DFT results

* Rh2CuZn3 [Cmmm, #65], (110) slab: r²SCAN WF 4.31 eV
* Ba2AgO2Cl [R-3m, #166]: r2SCAN+rVV10 ρ 4.87 g/cc, E_hull (compound itself excluded from the hull) 21 meV atom⁻¹, cohesive energy 4.72 eV per atom
* molybdenite (molybdenum disulfide) [P63/mmc, #194]: r2SCAN+rVV10 ρ 4.86 g/cc, E_hull (compound itself excluded from the hull) 5 meV atom⁻¹, cohesive energy 5.04 eV per atom; vs observed: density 5.06 g/cm³ (hexagonal, molybdenite, 288 K), cohesive energy 5.13 eV per atom (heats of formation)
* GaAl2N3 [Cmc21]: r²SCAN ρ 4.28 g/cc, E_hull (compound itself excluded from the hull) 2 meV atom⁻¹, cohesive energy 5.37 eV per atom
* Pt2Se3 [R-3m, #166]: optB86b-vdW mean atomic volume 20.2 Å3/atom
* CrTiSe4 [P2/m, #10]: r²SCAN max. atomic moment 2.65 μB, magnetization 0.21 T, absolute spin polarisation at the Fermi level 51 %, energy of the lowest non-ferromagnetic order relative to the ferromagnetic state 8 meV per magnetic atom
* Ca2PH [R-3m, #166]: diffusion Monte Carlo on cohesion (with LDA's fixed nodes) atomisation energy per atom calculated with diffusion QMC 3.22 eV per atom
* TmGaAl [P-62m, #189], NM calculation: r²SCAN bulk modulus K 84 GPa